Fe6NiIr (P4/mmm); r2SCAN; magnitude of the Ni spin magnetic moment with spin-orbit coupling 1.08 μB; magnitude of the Ir spin magnetic moment with spin-orbit coupling 0.78 μB; net spin moment with SOC 18.70 μB per formula unit
CeTl₂NaBr₆ (P2₁/c); r2SCAN+U; energy above the convex hull 23 meV per atom; density 5.03 g cm⁻³
CdPtCe (P-62m); r2SCAN; average QTAIM charge of Ce 1.50 e; average QTAIM charge of Pt -1.48 e; average QTAIM charge of Cd -0.01 e
Os₂Tl₅Br₁₂ (P-1); r2SCAN+rVV10; atomic volume 34.0 Å^3/atom
BiAlPt₂Hf₂ (I-42d); r2SCAN; electron effective mass 0.69 m_0
C₈H₂₀Cl₂N₂O₃Pt (P-1); r2SCAN; band gap E_g neglecting spin-orbit coupling (r2SCAN) 2.82 eV
Pu₃PdRb₂O₁₂ (R-3); r2SCAN+U; magnetic moment per atom 0.33 Bohr magnetons per atom
Cu₁₁P₃ (Amm2); r2SCAN; PDOS(E_F) of copper 3d orbitals per eV per atom of Cu 0.059; PDOS(E_F) of phosphorus 3p orbitals per eV per atom of P 0.23
LuNi4P2 (P42/mnm); r2SCAN; interband contribution to ε_2 at 0.5 eV 112; interband contribution to ε_2 at 0.75 eV 55; interband contribution to ε_2 at 1 eV 33; interband contribution to ε_2 at 1.25 eV 24; interband contribution to ε_2 at 1.5 eV 20; interband contribution to ε_2 at 2 eV 13
RhLaCa₂ (Pnma); r2SCAN; reflectivity (450 nm) 48 %; reflectivity (550 nm) 52 %; reflectivity (633 nm) 57 %; reflectivity (650 nm) 57 %
Ti4GaN2 (Cmcm); r2SCAN; free-carrier plasma energy without interband screening 3.07 eV; minimum Drude plasma frequency over polarization directions 2.00 eV; lowest plasmon energy ħω_pl 16.03 eV; solar absorptance α_s (opaque) 45 %; light transmittance τ_v of a 10 nm layer 27 %; spectral extent of optical hyperbolicity 0.00 eV
ZnNi₂La₅ (I4/mcm); r2SCAN; electron occupation of the 3d subshell per zinc atom 9.9; zinc 3d band centre (filled states only, Fermi level at zero) -7.03 eV
Pu₂TlK₃S₆ (C2/m); HSE06; theoretical minimum direct energy gap 0.82 eV
Sr₆Si₂ON (Fm-3m); r2SCAN+rVV10; electric field gradient (EFG) V_zz at strontium nuclei -15.0 ×10²¹ V/m²; asymmetry parameter η of the Sr EFG tensor 0.00; size of the Sr NMR quadrupolar coupling C_Q 111 MHz; highest NQR transition frequency for Sr 18.4 MHz; electric field gradient (EFG) V_zz at silicon nuclei 0.00 ×10²¹ V/m²; electric field gradient (EFG) V_zz at oxygen nuclei 0.00 ×10²¹ V/m²
SrC2 (Immm); r2SCAN; effective hole mass parallel to b 0.56 m_0; hole effective mass along a 1.8 m_0; c-axis hole effective mass 17 m_0
SrCu₂Te₂O₆Cl₂ (P2₁); r2SCAN shifted to the HSE06 gap; absorption threshold for vertical transitions at α = 1 μm⁻¹ 3.39 eV; theoretical absorption threshold measured from the band-gap energy 0.00 eV; absorption threshold for vertical transitions at α = 10 μm⁻¹ 3.69 eV; direct contribution to the absorption coefficient at 589 nm 0.00 per μm; maximum theoretical PV efficiency for a 0.5-micrometer-thick absorber (direct absorption only) 1.7 %
Al₄BaO₇ (Pmn2₁); HSE06; theoretical electronic band gap 6.06 eV
V₂FeAg₃O₈ (C2/c); r2SCAN+U; separation of the two highest valence bands in the VBM spin channel 0.00 eV
cubic PbVO3 (Pm-3m); r2SCAN+U; CIELAB lightness L* 57; a* value -5; CIELAB yellow-blue coordinate b* -3; chroma in the CIE L*a*b* colour space 6
Sn₂SrTe₃ (P-3m1); r2SCAN+rVV10; bulk modulus B 42 GPa
monocalcium aluminate (P2₁); r2SCAN; density-of-states mass of conduction electrons 0.45 m_0; conduction band effective density of states N_c at 300 K 7.6e+18 cm⁻³; E_CB2 − E_CB1 1.84 eV; hole effective mass m_h* 5.7 m_0; DOS effective mass m*_DOS (holes) 4.7 m_0; VB effective density of states at 300 K 2.6e+20 cm⁻³
GaFe₁₅Ge₄ (P4/mmm); r2SCAN; average QTAIM charge of Fe 0.13 e; average QTAIM charge of Ga -0.11 e; average QTAIM charge of Ge -0.48 e
Zn₄PdNi₃ (R-3m); r2SCAN; DOS at E_F 0.50 per eV per atom
C₅H₉N₃O₂ (P2₁/c); r2SCAN+rVV10; electron effective mass 2.20 m_0